Computed values

| Compound | Symmetry | System | Theory | Remark | ΔEf [eV/atom] |
|---|---|---|---|---|---|
| In2 Mg1 | P-62m | - | PET-OMAD-S (machine-learned potential) | - | -0.05 |
| Mo4Se3Te5 | Cm | - | rev-vdW-DF2 | - | -0.37 |
| Ba2 S1 Se3 Si1 | P21 | - | r²SCAN | - | -1.76 |
| Ba3 Fe2 O9 Zn1 | P-3m1 | - | r²SCAN | - | -2.12 |
| Pb6S2TeSe3 | C2 | - | BEEF-vdW | doubtful: it includes the strain energy of another functional's geometry | -0.55 |
| N6 Nb3 Ta5 | C2/m | - | HSE | - | -1.05 |
| Ta3V8Au | P3m1 | - | r²SCAN | - | -0.05 |
| Ba2 S4 V1 | I4/mmm | - | r²SCAN | - | -1.85 |
| Ba3 Nb2 O9 Ti1 | P-3m1 | - | SevenNet-l3i5 (machine-learned potential) | - | -2.88 |
| Al3 Mo4 Nb8 Ta1 | Pm-3m | - | MS1 | doubtful: it includes the strain energy of another functional's geometry | -0.12 |
| As1 O4 Pd1 | I41md | - | SevenNet-0 (machine-learned potential) | - | -0.77 |
| PtV2S6 | C2/m | sheet, 1 layer | HSE06+D3(BJ) | doubtful: it includes the strain energy of another functional's geometry | -0.69 |
| Ge4 Mo1 Ta1 Ti4 Zr2 | I4mm | - | SCAN | doubtful: it includes the strain energy of another functional's geometry | -0.59 |
| Cl1 F6 K1 | R-3 | - | PET-MAD-S 1.6+D3(BJ) (machine-learned potential) | - | -1.33 |
| Cu1 Ga1 S3 Zn1 | Cm | - | HSE | - | -0.79 |
| Br1 Cl1 I2 Zr2 | P1 | - | r2SCAN+D3(BJ)-ATM | - | -1.53 |
| Au8 Ge1 Sb4 Si1 Sn2 | C2/m | - | DFT-LDA | doubtful: it includes the strain energy of another functional's geometry | -0.04 |
| Ba1 Bi1 F1 Mg1 | P4/nmm | - | r²SCAN | - | -2.10 |
| C3 Ge1 Ti4 | P63/mmc | - | GGA-PBEsol | - | -0.94 |
| Mo1 Se3 | Cmcm | - | HSE | doubtful: it includes the strain energy of another functional's geometry | 0.00 |
| Rh1 Ru1 Si2 Sr2 | P-4m2 | - | DFT-LDA | - | -0.73 |
| Cu2 Mg4 Y3 | C2/m | - | DFT-LDA | doubtful: it includes the strain energy of another functional's geometry | -0.06 |
| Heusler TiPd2In | - | - | HSE | doubtful: it includes the strain energy of another functional's geometry | -0.73 |
| N3 W1 Y1 | Pmc21 | - | PET-OMAD-S+D3(BJ) (machine-learned potential) | doubtful: it relaxed to a cell whose proportions differ from the given one's by over 8% | -1.19 |
| Ba3Mg3Cu2Au | P-6 | - | PET-OMAD-S (machine-learned potential) | - | -0.15 |
| Br1 Ca2 Fe1 O3 | P4/nmm | - | HSE06+D3(BJ) | not the ground state; doubtful: it includes the strain energy of another functional's geometry | -2.53 |
| SrNiGa3 | I4mm | - | r²SCAN | - | -0.46 |
| Mo1 Nb1 W4 | P3m1 | - | HSE | doubtful: it includes the strain energy of another functional's geometry | -0.05 |
| Fe5 Pd1 Pt4 | P4/mmm | - | HSE | doubtful: it includes the strain energy of another functional's geometry | -0.49 |
| CrPd4 | I4/m | - | r²SCAN | not the ground state | -0.11 |
| Co3Cu4Al7 | P4/mmm | - | GGA-PBEsol | - | -0.39 |
| O7 Sb4 | P-1 | - | MACE-MPA-0+D3(BJ) (machine-learned potential) | - | -1.56 |